DFT results

formula & space group & theory & remark & magnetic moment [μB/atom] \\
\hline
CoTaV & Cmcm & r2SCAN & - & 0.0 \\
F2K & I4/mmm & PBE0 & - & 0.3 \\
Al2EuZn2 & I4/mmm & r2SCAN & - & 0.0 \\
AgBa2O6Ta & I4/mmm & r2SCAN & - & 0.0 \\
ordered In0.5Al0.5Cl2 & Pnma & r2SCAN+rVV10 & - & 0.0 \\
B2Be2Co6HfTa & P6/mmm & r2SCAN & - & 0.0 \\
B4ErPd & Pmma & r2SCAN & 4f moments left out & 0.0 \\
NaRbSe3V & C2/c & r2SCAN+rVV10 & the magnetic order is undecided & 0.2 \\
scheelite-type CrO4Y & - & r2SCAN & the magnetic order is undecided & 0.2 \\
LaO6RuTi & P42/m & r2SCAN & - & 0.0 \\
Li2O3Ti & Fddd & r2SCAN & - & 0.0 \\
AgAuC2N2 & Immm & r2SCAN & - & 0.0 \\
Be7Mn6 & R-3m & r2SCAN & - & 0.0 \\
STa & R-3m & PBE & - & 0.0 \\
BiCs2F6Ga & C2/m & r2SCAN & - & 0.0 \\
ordered PBr0.5Cl3.5 & Cm & r2SCAN+rVV10 & - & 0.0 \\